Task: estimate the PBEsol on HSE06 geometries result for Co_Sn in rutile stannic oxide (No. 136) (charge -1, spin 2, about D2h symmetry, nucleus: Sn with 6 O at 2.04 to 2.09 Å, 3.15 Å from the atom with the most spin, mean of 2 alike).
Answer: Voronoi spin population of the atom 0.000 electrons

Q: What does DFT (PBEsol) give for the band of the scissor of NH2 bonded to two Ru (one mode per cell) at the reacting site before the step NH2* → NH* + H* (earlier: NH2 is adsorbed alone) on bare Ru(0001) surface (lateral cell size 1.0 nm²) (remark: such values missed their lab check in r2SCAN+rVV10)?
A: The harmonic frequency is 1472 cm-1.

Task: estimate the rev-vdW-DF2 result for SiH3SiHSiH3* on Si-terminated tetragonal WSi2(112) precovered with 9.6 Si*/nm² (simulation cell of 1.24 nm² in the surface plane) (remark: the surface itself rearranges).
Answer: q_ads (Bader) 0.06 e, adsorbate-induced work function change -0.35 eV and highest harmonic vibrational frequency of the adsorbate 2157 cm-1

Task: estimate the HSE06 on r2SCAN geometries result for an In atom (bonded to 5 O; 3.49 Å from the defect) at interstitial H (charge -1; as H on metal; nearest metals Zn at 1.7 Å, Zn at 1.7 Å, Ga at 2.6 Å, Ga at 3.1 Å and In at 3.3 Å) in amorphous InGaZnO_x (In/Ga/Zn molar ratio 1/4/1) (remark: such values missed their lab check, which had only other elements; a learned potential made the glass; usually not the lowest form at this charge).
Answer: ¹¹⁵In NQCC (C_Q) 397 MHz

Q: What does DFT (r2SCAN) give for Ru substituting for Al at the coincidence interface of Al-terminated θ-CuAl2(001) with O-terminated α-quartz SiO2(0001) (one solute atom per 1.08 nm², matched at 3:5 surface cells, rotated by 15°, SiO2 strained by 3.5% and -0.4%) (remark: not checked against measurements; an idealized interface, with no sites tried inside the SiO2; the partner has distorted; a lower, rearranged form isn't counted; may depend strongly on the coverage; the solute relaxes over 1 Å off that site)?
A: The min E_seg vs. substitutional solute in bulk CuAl2 (E_seg < 0: segregation favored) is -0.74 eV.

Task: estimate the r2SCAN on HSE06 geometries result for the Zr_Al–S_N pair in wurtzite aluminium nitride (charge 0, spin 1, about C3v symmetry, nucleus: Zr with 4 N at 2.12 to 2.46 Å and 1 S at 2.43 Å, part of the defect and with the most spin) (remark: hardly checked against measurements for such a metal; much of the isotropic part may be the PAW potential's error; the isotropic part is numerically unsure by about 3 MHz; the orbital term is left out, and may be large; the isotropic part lacks core polarization; in a test radical the isotropic part was over 25% off the all-electron value).
Answer: a_iso(⁹¹Zr) 54.7 MHz

Task: estimate the r2SCAN ΔSCF on r2SCAN+rVV10 geometries result for a C atom (in CH3O3S, which has no bond to the surface; bonded to 3 H and S) of reacted MeSO3H (split into CH3O3S (with no bond to the surface) and H (on N)) on amorphous Si2N2O with surface densities of 1.7 NH2, 3.4 OH and 3.4 NH per nm² (θ = 0.85 nm⁻²) (remark: its lab check passed, but had no case like this; one small patch, and a learned potential made the glass; the surface is metastable, as it has a lower form; other products may be lower).
Answer: C 1s binding energy (referenced to the vacuum level of the adsorbate-free surface, calibrated to one measured line) 290.14 eV

Task: estimate the hybrid DFT (HSE06) result for a near-interface carbon interstitial in Al2O3/4H-SiC(0001) (1.0 Å into the amorphous Al2O3 from interface 1, the Si face, (0001), of 4H-SiC against Al2O3, bonded to 1 O + 1 Si at charge +2, bonded to 1 Al + 1 H + 1 O + 1 Si at charge -2) (remark: one site in one model; the defect moves or rebonds away from this site).
Answer: net spin moment of the cell at charge -2 0.00 μB, length of the shortest bond formed by the C atom, with H, charge state -2 1.103 Å and q_IAO(C), charge state -2 -0.58 e

Q: What does rev-vdW-DF2 give for atomic Cl adsorbed on Si-terminated MnP-type RhSi(011) (axes b < a < c) precovered with 8.8 Cl per nm² (1.58 nm² cell)?
A: The q_ads (Bader) is -0.36 e, the adsorbate-induced work function change is 0.00 eV and the highest harmonic vibrational frequency of the adsorbate is 262 cm-1.

Task: estimate the DFT (r2SCAN) result for a regular Al–O bond near the Al2O3/GaN(0001) interface (1.1 Å into the amorphous Al2O3 from interface 2, the N face, (000-1), of GaN against Al2O3, total charge 0, reaction: Al-O + H2 → Al-H + H-O) (remark: one path at one site in one model; only H's modes are counted, with one too many at the saddle; not checked against measurements).
Answer: ZPE(TS) − ZPE(initial state), H isotope 0.057 eV, ZPE(TS) − ZPE(initial state), D isotope 0.040 eV, ZPE correction to the reverse activation energy (H) -0.032 eV, ΔE_ZPE,rev (D) -0.023 eV, zero-point vibrational energy (ZPVE) correction to the energy of reaction, with H 0.089 eV and ΔE_ZPE (reaction, D) 0.063 eV

Q: What does rev-vdW-DF2 give for the band of the O-H stretch of weakly hydrogen-bonded OH bonded to Hf and Si (one mode per cell) at the reacting site after the step O-HfCl3* + H → O-HfCl2* + HCl (earlier: HfCl4 binds at O-H and loses Cl as HCl) on (101) surface of α-cristobalite SiO2 with 4.9 Q³ silanols/nm² (lateral cell size 1.6 nm²) (remark: not checked against measurements; the product may have lower forms)?
A: The infrared intensity I⊥ (per cell, field perpendicular to the surface plane) is 0.8 km/mol.

Q: What does HSE06+rVV10 on r2SCAN+rVV10 geometries give for single Hf atom on free-standing monolayer 1H-WSe2 with a V_WSe6 vacancy complex (one W and its six Se neighbours missing) (remark: not checked against measurements; may not be converged; the empty opening is metastable; leaving the opening costs more; this method shows no barrier at that structure)?
A: The penetration barrier through the sheet from the landing site is -0.13 eV.

Task: estimate the RPBE//rev-vdW-DF2 result for the reaction Rh(MeCp)(chd)* → Rh(chd)* + (MeCp)* on Rh(111) precovered with 5.7 NH per nm² (1.57 nm² cell, chd: 1,3-cyclohexadiene) (remark: the barrier may be far too high, as the path may not begin at the reactant's lowest pose; DFT didn't follow the whole path).
Answer: apparent activation barrier, referenced to the gas-phase reactant 2.83 eV

Task: estimate the transition-state theory on RPBE//r2SCAN+rVV10 result for the etch step (*N)Si(OH)3 + H2O(g) → *NH + Si(OH)4(g) (H2O breaking the last Si-N back bond; once the site has reacted with 2 H2O) on amorphous Si3N4 with 4.3 NH2 and 4.3 NH per nm² (at the Si that starts bonded to O at 1.63, O at 1.64, O at 1.64 and N at 1.71 Å, whose 1.71 Å bond breaks, 1.16 nm² cell) (remark: r2SCAN+rVV10 missed its lab check on barriers; its edge-sharing tetrahedra may be unusually reactive; one patch of a glass that a learned potential made; one site of one small amorphous model; the surface is metastable, as it has a lower form).
Answer: base-10 logarithm of the reaction rate in s⁻¹ per unoccupied site, starting from the gaseous reactant at 1 Torr and 25 °C -22.1, base-10 logarithm of the reaction rate in s⁻¹ per unoccupied site, starting from the gaseous reactant at 1 Torr and 250 °C -11.8 and base-10 logarithm of the reaction rate in s⁻¹ per unoccupied site, starting from the gaseous reactant at 1 Torr and 600 °C -6.1

Q: What does PBEsol + harmonic transition-state theory on rescaled r2SCAN geometries and vibrations give for S migration by the interstitial mechanism in Ru2Al3 (I4/mmm) (in the fastest direction, within the (001) plane, under 1 bar of S2, as if the solution stayed dilute and no compound formed) (remark: not checked against measurements)?
A: The log₁₀[Φ/(atoms m⁻¹ s⁻¹)] at 100 °C is -29.5, the log₁₀[Φ/(atoms m⁻¹ s⁻¹)] at 400 °C is -8.9 and the log₁₀[Φ/(atoms m⁻¹ s⁻¹)] at 800 °C is 0.7.

Task: estimate the r2SCAN+rVV10 result for a shorted capacitor of wurtzite Al0.67Sc0.33N (0001) between Mo(110) electrodes (8 cation planes thick, ordered alloy with zigzag chains of the rarer cation, bcc Mo strained to fit the film, abrupt single-domain model, with 1/3 H added for each outermost cation at its top interface, polarized away from the top interface, at the interface that the polarization points toward) (remark: not checked against measurements).
Answer: number of contacts per unit area between film Sc and electrode Mo atoms 16.9 per nm², minimum Sc(film)–Mo(electrode) interatomic distance d_min 2.78 Å and average Sc(film)–Mo(electrode) bond length 3.47 Å

Q: What does r2SCAN ΔSCF on r2SCAN+rVV10 geometries give for an O atom (in C9H21O3Ti; bonded to C and Ti, and to Hf of the surface) of the adsorbed product of the step O-H* + Ti(OiPr)4 → O-Ti(OiPr)3* + iPrOH on OH-terminated m-HfO2(001) (7.6 bridging OH nm⁻²) (θ = 0.95 nm⁻²) (remark: not checked against measurements; the product may have lower forms)?
A: The ΔEB(O 1s) relative to O bonded to C and Ti in the free TTIP molecule is 0.00 eV, the initial-state part of the O 1s shift (relative to O bonded to C and Ti in gaseous Ti(OiPr)4) is 1.02 eV and the final-state (screening) part of the O 1s shift (relative to O bonded to C and Ti in gaseous Ti(OiPr)4) is -1.02 eV.

Q: What does DFT (r2SCAN) give for Mn_i in moly disilicide (MoSi2) (No. 139) (remark: not checked against measurements; may not be converged with the cell's size)?
A: The heat of solution of Mn from bulk manganese is 4.67 eV.

Q: What does rev-vdW-DF2 on r2SCAN+rVV10 geometries give for the reaction Zr-O + NH3 → Zr-NH2 + H-O of one molecule with one Zr-O bond in ZrSiO4 in the amorphous state (for a single typical 2.24 Å bond, target Zr 6-fold coordinated by O, leaving O attached to 1 Si and 2 Zr at 106° and 129° to the bond) (remark: not checked against measurements; a learned potential made the glass; other bonds change too; the search is unsure in glasses with a metal)?
A: The reactant complex energy with respect to the isolated molecule and the empty glass is -1.05 eV.

Task: estimate the DFT (r2SCAN) result for one O atom captured by the Ni monovacancy in nickel disilicide (NiSi2) (No. 225) (O neighboring 2 Si, incl. Ni vacancy formation, μ_O from H2O with H2 as product, μ_Ni from pure Ni) (remark: not checked against measurements).
Answer: solution energy E_sol excluding zero-point energy 2.88 eV and dissolution energy including zero-point vibrational energy 2.67 eV

Q: What does HSE06 on r2SCAN geometries give for a Zn atom (bonded to 4 O; 3.64 Å from the defect) at an O vacancy holding two H (charge 0; as two H on metals; the missing O was bonded to 1 Ga and 3 Zn; nearest metals Ga at 1.8 Å, Zn at 2.0 Å, Zn at 2.7 Å, Zn at 2.8 Å and Zn at 3.1 Å) in a-Ga-Zn-O (cation ratio Ga:Zn = 1:5) (remark: such values missed their lab check; a learned potential made the glass)?
A: The zinc-67 quadrupolar coupling C_Q is 33.6 MHz.

Task: estimate the r2SCAN ΔSCF result for a Ga atom (with a share of the trapped electrons; neighbours O at 1.85, 1.90 and 1.95 Å; nearest metal Ga at 2.44 Å; 1.77 Å from the defect) at an O vacancy (charge 0; the missing O was bonded to 2 In and 2 Ga; nearest metals Ga at 1.7 Å, Ga at 1.8 Å, In at 2.0 Å, In at 2.4 Å and In at 3.5 Å) in amorphous InGaZnO_x (In/Ga/Zn molar ratio 3/2/1) (remark: not checked against measurements; a learned potential made the glass; includes a lasting rearrangement of the glass).
Answer: Ga 2p binding energy relative to the average for gallium in the defect-free film -0.01 eV

Q: What does r2SCAN on r2SCAN+rVV10 geometries give for a C atom (bonded to H and 2 C, and to La of the surface) of intact adsorbed acetylacetone (enol) on hydroxyl-terminated hexagonal La2O3(0001) with a surface OH density of 10.0 nm⁻² (θ = 0.83 nm⁻²) (remark: one of several forms of this termination; the surface is metastable, as it has a lower form; at best metastable, as a reacted form is lower; a bond of the surface opens; a little less sure, as it converged slowly)?
A: The atoms-in-molecules (AIM) charge on C with the core vacancy present and its charge counted is -1.25 e and the core-hole-induced increase in the adsorbate's Bader electron count (overestimates CT) is 0.21.

Q: What does rev-vdW-DF2 give for CH3OH* → CH2OH* + H* on Cp-precovered Mo(321) (2.4 Cp/nm²) (simulation cell of 1.67 nm² in the surface plane) (remark: this method missed its lab check on clean surfaces' barriers; the layer has a lower arrangement that the search missed; the clean surface's cell may differ in width)?
A: The ΔETS relative to the clean surface (gas-phase reference for both) is 0.50 eV.

Task: estimate the ωB97M-V/SMD//B3LYP-D4 result for the first transition state in the aqueous cleavage of the Ga-O bond of Ga(OH)2(H2O)-OGa(OH)2(H2O) (a cluster model of Ga2O3) by HBr (3 further explicit waters, etchant at 1 mol/L, its parts already together, a path on which the metal first binds the new group; at this point: Ga-Br forms and H transfer).
Answer: Wiberg index of the scissile Ga–O bond to the leaving group 0.48, charge of the central Ga in Knizia's intrinsic atomic orbital scheme 1.24 e, IAO-derived partial atomic charge on the O being displaced -0.81 e and Wiberg bond index of the forming Ga–Br bond 0.36

Task: estimate the HSE06 (partly with r2SCAN force constants) + T-matrix result for In_Zr in m-zirconium oxide (net charge -1 e) (remark: not checked against measurements; the defect's scattering is probably a little low; a charged defect's resonance can depend on the cell's size; the host's anharmonic force constants fit less well than usual).
Answer: lowest resonant phonon-scattering frequency, sharp or broad, from the scattering phase shifts 8.4 THz

Task: estimate the hybrid DFT (HSE06) result for the Y_Hf–F_O pair in hafnium orthosilicate (HfSiO4) (No. 141) (q = +1, S = 1/2, approximate Cs symmetry).
Answer: sum of F atomic spin populations 0.00 electrons, sum of Hf atomic spin populations -0.01 electrons, sum of O atomic spin populations 1.04 electrons, sum of Si atomic spin populations -0.02 electrons and sum of Y atomic spin populations -0.01 electrons

Task: estimate the HSE06 on r2SCAN+rVV10 geometries result for polar orthorhombic Hf0.5Zr0.5O2 (space group 29) with cation-site Be at 3.12% and compensating O vacancies on 1.56% of the O sublattice (ε = -2% (biaxial), (001) film, Zr16Hf15BeO63 SQS supercell, uniform P reversal, oxygen moving across the cation planes via a Pbcm structure) (remark: not checked against measurements).
Answer: polarization reversal barrier 144.6 meV per formula unit

Q: What does DFT (r2SCAN) give for barium titanium oxide (BaTiO3) (No. 99) (tetragonal perovskite phase, stretched along [111] under uniaxial stress) (remark: in r2SCAN the structure is unstable, or nearly so, even before it's strained; the structure may change to another form before the highest stress)?
A: The dilatation at 15% applied strain in tension is 15.2 % and the dilatation at 17.5% applied strain in tension is 17.8 %.

Task: estimate the HSE06 on r2SCAN geometries result for β-Ga2O3 (C2/m) with Pb on 4.17% of the Ga sites (1.6×10²¹ cm⁻³) (periodic array of neutral dopants, site beside 6 O, at the undoped r2SCAN lattice, site symmetry m, no spin-orbit coupling) (remark: not checked against measurements; another form is close in energy, and other methods may prefer it).
Answer: calculated occupied–unoccupied gap of the doped cell on the sampled k-grid 0.716 eV

Task: estimate the rev-vdW-DF2 result for Al(N(CH3)2)3 adsorbed on Al/Sc-terminated Al3Sc(111) precovered with 15.3 Al per nm² (simulation cell of 2.03 nm² in the surface plane) (remark: the surface itself rearranges).
Answer: shortest adsorbate-surface Al-Al bond length 2.74 Å, shortest N-Al distance (adsorbate N, surface Al) 1.97 Å, longest aluminum-nitrogen bond length in the adsorbate 1.99 Å and longest carbon-nitrogen bond length in the adsorbate 1.49 Å

Task: estimate the rev-vdW-DF2 result for the band of the bend of OH bonded to Ga (one mode per cell) at the reacting site after the step O-Si(SiCl3)Cl2* + H2O → O-Si(SiCl3)Cl(OH)* + HCl (earlier: Si2Cl6 binds at O-H and loses Cl as HCl; SiCl3 = trichlorosilyl) on a-InGaZnO4 with 6.9 surface OH sites per nm² (lateral cell size 1.2 nm²) (remark: such values missed their lab check in r2SCAN+rVV10; one small patch, and a learned potential made the glass; the product may have lower forms).
Answer: harmonic frequency 847 cm-1